Calculated properties

formula	symmetry	system	theory	remark	result
Sr4PdO6 (01-12)	R-3c	terminated by a half-occupied layer of Sr over O	DFT (r2SCAN)	-	specific surface energy 1.3 J/m²
GaN0.022Sb0.978	F-43m	configurationally random alloy	r²SCAN+rVV10	-	ΔE_f -0.2 eV/atom
garnet-type Ca3Zn3Te2O12	-	V_Ca defect, optimal growth conditions for forming the defect	r²SCAN with HSE06 band edges	-	defect formation energy of the +2 charge state for E_F at the valence band edge 3.29 eV; defect formation energy of the +1 charge state for E_F at the valence band edge 3.80 eV; defect formation energy of the -1 charge state for E_F at the valence band edge 5.35 eV; defect formation energy of the -2 charge state for E_F at the valence band edge 7.10 eV
Sr3Mg2Cu2As4 (0001)	P-3m1	terminated by Mg over As	DFT (r2SCAN)	-	mean in-plane tensile surface stress 0.7 N/m
MnFe3Si4 (10-11)	R3	terminated by FeSi over MnSi	DFT (r2SCAN)	-	WF 4.4 eV
MgCdTe2	P3m1	Te on Cd's site	r²SCAN+rVV10 with HSE06 band edges	-	zero-phonon line for hole capture in charge state -1 1.58 eV; E_rel (h⁺ capture at q = -1) 0.91 eV; average vibrational quantum for hole capture by a center of charge -1 9 meV; lower bound on the HR factor for hole capture at charge -1 96.9; classical activation barrier to radiationless hole capture at a centre of charge -1 0.12 eV; photoluminescence peak energy for radiative recombination of a valence-band hole with the defect in charge state -1 0.67 eV
hexagonal BaAl2O4 (10-10)	P63	terminated by Ba4O4 over O, from the bulk band edges	DFT (r2SCAN)	-	EA 0.3 eV
hafnon (HfSiO4)	-	Si_Hf-V_Hf pair	DFT (r2SCAN)	Si_Hf–v_Hf(-4) may not be converged	metastable (3-/4-) charge transition level above the VBM 1.10 eV